{"compound": "AlH3(N(CH3)3) adsorbed on Al-terminated θ-CuAl2(001) precovered with 1.1 iPr-amd per nm²", "system": "1.83 nm² cell, iPr-amd: N,N'-diisopropylacetamidinate", "method": "r²SCAN+rVV10//rev-vdW-DF2", "remark": "the same calculation in rev-vdW-DF2 missed its lab check on clean surfaces; the clean surface's cell may differ in width", "shift in adsorption energy vs. the clean surface (positive if weaker) [eV]": 0.36}
{"compound": "SiH4 on silicon-terminated tetragonal MoSi2(112) with a pre-existing C6H6 coverage of 1.8 per nm²", "system": "cell cross-section 1.65 nm^2", "method": "RPBE//rev-vdW-DF2", "remark": "the same calculation in rev-vdW-DF2 missed its lab check on clean surfaces; the clean surface's cell may differ in width", "shift in adsorption energy vs. the clean surface (positive if weaker) [eV]": 0.05}
{"compound": "Al(CH3)2Cl adsorbed on Al/Sc-terminated Al3Sc(111) precovered with 3.0 (Cp) per nm²", "system": "2.03 nm² cell", "method": "optB88-vdW//rev-vdW-DF2", "remark": "the same calculation in rev-vdW-DF2 missed its lab check on clean surfaces; the surface itself rearranges; an adsorbed state may be short-lived; may include a further rebuilding of the surface; the clean surface's cell may differ in width", "shift in adsorption energy vs. the clean surface (positive if weaker) [eV]": 0.41}
{"compound": "CH3CHI(ads) on Ru(0001) with an initial EtCp coverage of 1.9 per nm²", "system": "cell cross-section 1.59 nm^2", "method": "RPBE//rev-vdW-DF2", "remark": "the same calculation in rev-vdW-DF2 missed its lab check on clean surfaces; the clean surface's cell may differ in width", "shift in adsorption energy vs. the clean surface (positive if weaker) [eV]": 0.31}
{"compound": "Si2H6 adsorbed on Si-terminated CoSi2(111) precovered with 2.7 Me-amd per nm²", "system": "1.49 nm² cell, Me-amd: N,N'-dimethylacetamidinate", "method": "optB88-vdW//rev-vdW-DF2", "remark": "the same calculation in rev-vdW-DF2 missed its lab check on clean surfaces; the layer has a lower arrangement that the search missed; the clean surface's cell may differ in width", "shift in adsorption energy vs. the clean surface (positive if weaker) [eV]": -0.47}
{"compound": "single O atom adsorbed on Ir(111) with 1.9 preadsorbed hexafluoroacetylacetonate ligands per nm²", "system": "1.61 nm² cell, hfac: hexafluoroacetylacetonate", "method": "r²SCAN+rVV10//rev-vdW-DF2", "remark": "the same calculation in rev-vdW-DF2 missed its lab check on clean surfaces; the clean surface's cell may differ in width", "shift in adsorption energy vs. the clean surface (positive if weaker) [eV]": 0.14}
{"compound": "SiH3SiH2 adsorbed on the Cp-precovered, Co/Si-terminated CoSi(100) surface (1.9 Cp/nm²)", "system": "cell cross-section 1.56 nm^2", "method": "r²SCAN+rVV10//rev-vdW-DF2", "remark": "the same calculation in rev-vdW-DF2 missed its lab check on clean surfaces; the slab's lower magnetic state isn't used; the clean surface's cell may differ in width", "shift in adsorption energy vs. the clean surface (positive if weaker) [eV]": 0.00}
{"compound": "MeCp-precovered Rh(111) (1.9 ligands/nm²) with adsorbed N2O", "system": "cell cross-section 1.57 nm^2", "method": "optB88-vdW//rev-vdW-DF2", "remark": "the same calculation in rev-vdW-DF2 missed its lab check on clean surfaces; the clean surface's cell may differ in width", "shift in adsorption energy vs. the clean surface (positive if weaker) [eV]": -0.35}
{"compound": "C2H5 adsorbed on Mo(110) precovered with 1.7 C6H6 per nm²", "system": "1.75 nm² cell", "method": "r²SCAN+rVV10//rev-vdW-DF2", "remark": "the same calculation in rev-vdW-DF2 missed its lab check on clean surfaces; the clean surface's cell may differ in width", "shift in adsorption energy vs. the clean surface (positive if weaker) [eV]": 0.20}
{"compound": "Ti(C6H6)2 surface species on the silicon termination of C54-TiSi2(111) with CH3 preadsorbed at an areal density of 7.7 nm⁻²", "system": "cell cross-section 1.82 nm^2", "method": "rev-vdW-DF2", "remark": "this method missed its lab check on clean surfaces; the surface itself rearranges; it binds differently on the clean surface", "shift in adsorption energy vs. the clean surface (positive if weaker) [eV]": 0.53}